First-principles data

According to r2SCAN, hexagonal LaNiRh [P$\bar{6}$m2, #187] has an abs. cross section per particle volume (small sphere in water, 400–700 nm) of 11 μm²/μm³ and an abs. cross section per particle volume (small sphere in water, 700–1350 nm) of 3.1 μm²/μm³.
At the r2SCAN+rVV10 level, monoclinic Sc$_4$Bi$_2$SbTe [P2/m, #10] shows an abs. cross section per particle volume (small sphere in water, 400–700 nm) of 12 μm²/μm³ and an abs. cross section per particle volume (small sphere in water, 700–1350 nm) of 5.9 μm²/μm³.
At the r2SCAN level, orthorhombic Pd$_8$CuGa$_2$ [Immm, #71] shows an abs. cross section per particle volume (small sphere in water, 400–700 nm) of 18 μm²/μm³ and an abs. cross section per particle volume (small sphere in water, 700–1350 nm) of 4.5 μm²/μm³.
According to r2SCAN, tetragonal La$_2$ScInO [P4/mmm, #123] has an abs. cross section per particle volume (small sphere in water, 400–700 nm) of 20 μm²/μm³ and an abs. cross section per particle volume (small sphere in water, 700–1350 nm) of 5.4 μm²/μm³.
According to r2SCAN, trigonal Sc$_3$ZrC$_2$Te$_2$ [P3m1, #156] has an abs. cross section per particle volume (small sphere in water, 400–700 nm) of 12 μm²/μm³ and an abs. cross section per particle volume (small sphere in water, 700–1350 nm) of 6.3 μm²/μm³.
At the r2SCAN+rVV10 level, orthorhombic Sn$_3$BiAs$_4$ [Cmmm, #65] shows an abs. cross section per particle volume (small sphere in water, 400–700 nm) of 5.8 μm²/μm³ and an abs. cross section per particle volume (small sphere in water, 700–1350 nm) of 2.7 μm²/μm³.
According to r2SCAN, rhombohedral LuPt$_2$Cu$_3$ [R3m, #160] has an abs. cross section per particle volume (small sphere in water, 400–700 nm) of 18 μm²/μm³ and an abs. cross section per particle volume (small sphere in water, 700–1350 nm) of 3.8 μm²/μm³.
At the r2SCAN level, tetragonal YRu$_2$GeSi [I4mm, #107] shows an abs. cross section per particle volume (small sphere in water, 400–700 nm) of 17 μm²/μm³ and an abs. cross section per particle volume (small sphere in water, 700–1350 nm) of 8.3 μm²/μm³.
At the r2SCAN level, orthorhombic BaSr$_2$Al$_4$ [Immm, #71] shows an abs. cross section per particle volume (small sphere in water, 400–700 nm) of 22 μm²/μm³ and an abs. cross section per particle volume (small sphere in water, 700–1350 nm) of 7.0 μm²/μm³.
According to r2SCAN, monoclinic Ni$_3$GeP [Cm, #8] has an abs. cross section per particle volume (small sphere in water, 400–700 nm) of 17 μm²/μm³ and an abs. cross section per particle volume (small sphere in water, 700–1350 nm) of 5.1 μm²/μm³.
At the r2SCAN level, tetragonal Nb$_8$Zn [I4/mmm, #139] shows an abs. cross section per particle volume (small sphere in water, 400–700 nm) of 13 μm²/μm³ and an abs. cross section per particle volume (small sphere in water, 700–1350 nm) of 3.1 μm²/μm³.
At the r2SCAN level, rhombohedral Sc$_8$Ge$_3$Te$_4$Se [R$\bar{3}$m, #166] shows an abs. cross section per particle volume (small sphere in water, 400–700 nm) of 15 μm²/μm³ and an abs. cross section per particle volume (small sphere in water, 700–1350 nm) of 5.1 μm²/μm³.
At the r2SCAN level, hexagonal PbTaSe$_2$ [P$\bar{6}$m2, #187] shows an abs. cross section per particle volume (small sphere in water, 400–700 nm) of 14 μm²/μm³ and an abs. cross section per particle volume (small sphere in water, 700–1350 nm) of 7.9 μm²/μm³.
According to r2SCAN, Zr2CAs [P63/mmc] has an abs. cross section per particle volume (small sphere in water, 400–700 nm) of 12 μm²/μm³ and an abs. cross section per particle volume (small sphere in water, 700–1350 nm) of 7.8 μm²/μm³.
At the r2SCAN+rVV10 level, rhombohedral SrZr$_4$Se$_8$ [R$\bar{3}$m, #166] shows an abs. cross section per particle volume (small sphere in water, 400–700 nm) of 15 μm²/μm³ and an abs. cross section per particle volume (small sphere in water, 700–1350 nm) of 8.9 μm²/μm³.
According to r2SCAN, rhombohedral Li$_2$PaPt$_2$ [R$\bar{3}$m, #166] has an abs. cross section per particle volume (small sphere in water, 400–700 nm) of 15 μm²/μm³ and an abs. cross section per particle volume (small sphere in water, 700–1350 nm) of 5.8 μm²/μm³.
According to r2SCAN, monoclinic MgAu$_5$ [C2/m, #12] has an abs. cross section per particle volume (small sphere in water, 400–700 nm) of 29 μm²/μm³ and an abs. cross section per particle volume (small sphere in water, 700–1350 nm) of 1.9 μm²/μm³.
At the r2SCAN level, hexagonal CaNi$_2$H$_6$ [P6/mmm, #191] shows an abs. cross section per particle volume (small sphere in water, 400–700 nm) of 18 μm²/μm³ and an abs. cross section per particle volume (small sphere in water, 700–1350 nm) of 18 μm²/μm³.
According to r2SCAN, tetragonal YPt$_2$Al$_2$ [I4/mmm, #139] has an abs. cross section per particle volume (small sphere in water, 400–700 nm) of 30 μm²/μm³ and an abs. cross section per particle volume (small sphere in water, 700–1350 nm) of 3.7 μm²/μm³.
At the r2SCAN level, TiCo2Zn [P4/mmm] shows an abs. cross section per particle volume (small sphere in water, 400–700 nm) of 9.7 μm²/μm³ and an abs. cross section per particle volume (small sphere in water, 700–1350 nm) of 2.9 μm²/μm³.
According to r2SCAN, tetragonal In$_7$Bi [I4/mmm, #139] has an abs. cross section per particle volume (small sphere in water, 400–700 nm) of 5.1 μm²/μm³ and an abs. cross section per particle volume (small sphere in water, 700–1350 nm) of 1.3 μm²/μm³.
At the r2SCAN level, rhombohedral Sc$_8$OSe$_4$S$_3$ [R$\bar{3}$m, #166] shows an abs. cross section per particle volume (small sphere in water, 400–700 nm) of 35 μm²/μm³ and an abs. cross section per particle volume (small sphere in water, 700–1350 nm) of 7.4 μm²/μm³.
At the r2SCAN level, TiCo4Pt [F-43m] shows an abs. cross section per particle volume (small sphere in water, 400–700 nm) of 13 μm²/μm³ and an abs. cross section per particle volume (small sphere in water, 700–1350 nm) of 3.6 μm²/μm³.
According to r2SCAN, ThNi2Zn [R-3m] has an abs. cross section per particle volume (small sphere in water, 400–700 nm) of 17 μm²/μm³ and an abs. cross section per particle volume (small sphere in water, 700–1350 nm) of 4.6 μm²/μm³.